First-principles data

ordered Mg0.5Zn0.375Cd0.125S in #5 by HSEsol -> calculated smallest direct gap 3.538 eV
SnWO5 in C2, +1% uniaxial strain along [010] by GW (G0W0@HSE06) -> calculated smallest direct gap 4.583 eV
α-tetrathiafulvalene (C6H4S4) in #14, at 6 GPa by DD-r2SCANH -> calculated smallest direct gap 2.059 eV
TiCu2Se2Te in #44, biaxial ε∥ = +1.5%, (001) plane by r2SCAN -> calculated smallest direct gap 0.688 eV
CsLiZrF6 in P312, +1.5% biaxial strain in the (0001) plane by HSE06 -> calculated smallest direct gap 9.161 eV, hole mass (harmonic mean over directions) 2.379 m_e, energy relative to the unstrained cell 0.816 meV/atom, mean in-plane stress, positive in tension 0.689 GPa
ZrSrF6 in #225 by PBEsol -> calculated smallest direct gap 7.107 eV
BaPb4Se5 in Immm by r2SCAN -> calculated smallest direct gap 1.358 eV
CO2-III by RS-DDH -> calculated smallest direct gap 12.08 eV
Ga4Al3P2As5 in Imm2, at 4 GPa by OFR2 -> calculated smallest direct gap 1.440 eV
C4H6 in #12 by LDA -> calculated smallest direct gap 4.050 eV
PdRb2H6 in #225, +1% (001) biaxial strain, out-of-plane dimension fixed by GW (G0W0@r2SCAN) -> calculated smallest direct gap 6.203 eV
ordered In0.125Ga0.625Al0.25As in #5, at 4.5 GPa by DSH -> calculated smallest direct gap 1.969 eV
CrAgLiO4 in #82 by HSE06 -> calculated smallest direct gap 2.919 eV
Kr in Fm-3m, at 2 GPa by BEEF-vdW -> calculated smallest direct gap 7.559 eV [experiment: Kr (solid, Fm-3m) at ambient pressure: band gap 11.61 eV]
ordered Mg0.8Zn0.2Se in #166 by HSE06 -> calculated smallest direct gap 2.340 eV
Y4SnS7 in #164 by HSE06 -> calculated smallest direct gap 2.113 eV
ZrAl4GeS10 in #38, biaxial ε∥ = +1%, (100) plane by MN12-SX -> calculated smallest direct gap 1.414 eV
alpha-quartz GeO2 in #152, [1-100] axis strained uniaxially by +1.5% by ωB97X -> calculated smallest direct gap 10.61 eV [experiment: unstrained GeO2 (hexagonal, quartz type, P3121): band gap 6.6 eV]
Ge2H6O2S in #63 by DD-r2SCANH -> calculated smallest direct gap 6.017 eV
chalcopyrite MgGeAs2, at 0.5 GPa by PBEsol -> calculated smallest direct gap 0.725 eV
ordered Mg0.5Cd0.25Zn0.25Te in #8 by GW (G0W0@PBEsol) -> calculated smallest direct gap 2.321 eV
SnSbSe in #52 by HSE06 -> calculated smallest direct gap 1.649 eV
GaAlZn4O7 in #194, +3% (0001) biaxial strain, out-of-plane dimension fixed by LC-ωPBE -> calculated smallest direct gap 8.536 eV
ordered Sc0.2In0.6Al0.2N in #44 by HSE06 -> calculated smallest direct gap 1.605 eV, hole mass (harmonic mean over directions) 0.757 m_e, shear modulus (Hill average) 62.56 GPa, Young's modulus (Hill average) 165.6 GPa, Poisson's ratio (Hill average) 0.323, longitudinal speed of sound in a polycrystal 6.470 km/s